Simulation summary

Within MACE-MPA-0 (machine-learned potential), BaGaAl (P4/nmm) is found to have an E_form of -0.38 eV/atom.
Within MACE-MPA-0 (machine-learned potential), AuCu2 (I41/amd) is found to have an E_form of -0.03 eV/atom.